In2(CN2)3 (space group R-3c), nitrogen-site vacancy, reservoirs: phases into which the host would decompose by r²SCAN with HSE06 band edges → defect formation energy with EF halfway between the VBM and CBM 1.32 eV
Ag2SnSe3 (space group Imm2), Se vacancy, site 4d at 0 0.17 0.25, in the growth that favours it most by r²SCAN+rVV10 with HSE06 band edges (remark: further charges may be stable) → defect formation energy with EF halfway between the VBM and CBM 1.19 eV
delafossite CuInO2 (space group R-3m), vanadium substitutional on copper, growth conditions giving the lowest defect formation energy by r²SCAN with HSE06 band edges (remark: further charges may be stable) → defect formation energy with EF halfway between the VBM and CBM 4.45 eV
corundum-type In2O3 (space group R-3c), oxygen self-interstitial, growth conditions giving the lowest defect formation energy by r²SCAN with HSE06 band edges → defect formation energy with EF halfway between the VBM and CBM 2.99 eV